Within rVV10, NbMoSe4 in Pmma, no. 51 is found to have a unit-cell parameter a of 12.96 angstrom, a cell parameter along the b axis of 3.432 angstrom and a c lattice constant of 5.952 angstrom.

Zr-site Ga (site 1 of 2) in HfZr2GeO8 in Pm, no. 6 (1 in every 4 substituted) was studied in DFT (PBEsol), where its unit-cell parameter a equals 6.250 angstrom, its cell parameter along the b axis equals 3.878 angstrom, its c lattice constant equals 9.285 angstrom, its average of the 5 shortest interatomic distances from the doping site equals 1.934 angstrom and its relative variation of the volume per atom equals -3.170 %.

Within DFT (PBEsol), CaCuH3 in Pm-3m is found to have a unit-cell parameter a of 3.567 angstrom.

Within DFT (PBEsol), Si5CGe4 in Imm2, no. 44 is found to have a unit-cell parameter a of 3.739 angstrom, a cell parameter along the b axis of 18.89 angstrom, a c lattice constant of 5.284 angstrom, a volumetric mass density of 3.941 g/cc, an average nearest-neighbor distance ⟨d_NN⟩ of 2.207 angstrom and a min. internuclear distance of 1.915 angstrom.